amorphous In-Ga oxide (In:Ga = 2:1), In atom (bonded to 6 O at 2.13 to 2.24 Å), defect-free, quenched sample 5 | r2SCAN (remark: such values missed their lab check, which had only other elements; a learned potential made the glass) | ¹¹⁵In nuclear quadrupole coupling constant (C_Q): -153 MHz | quadrupolar asymmetry parameter ηQ: 0.27
amorphous indium-zinc oxide (5:1 In:Zn), In atom (bonded to 6 O at 2.10 to 2.33 Å), defect-free, quenched sample 7 | HSE06 on r2SCAN geometries (remark: such values missed their lab check, which had only other elements; a learned potential made the glass) | ¹¹⁵In nuclear quadrupole coupling constant (C_Q): -175 MHz